Formula & Space group & Method & Remark & Energy of formation [eV per atom] \\
\hline
tetragonal CdZnGeS4 & I-4 & DFT-PBEsol & - & -0.57 \\
Ca6MgCd3In2 & I4mm & SevenNet-0 (machine-learned potential) & - & -0.37 \\
tetragonal WZnAl2 & I-4m2 & SevenNet-0 (machine-learned potential) & - & -0.09 \\
Sn3Se2I2 & C2/m & r2SCAN+rVV10 & - & -0.57 \\
trigonal zirconium tungstate (ZrW2O8) & P-3m1 & N12 & doubtful: it includes the strain energy of another functional's geometry & -2.43 \\
Ti3Ru4Cu & R-3m & DFT-HSE06 & doubtful: it includes the strain energy of another functional's geometry & -0.65 \\
trigonal ordered PtSi0.5Ge1.5 & P3m1 & DFT-HSE06 & - & -0.10 \\
rhombohedral LaTaAs2 & R-3m & rev-vdW-DF2 & - & -0.84 \\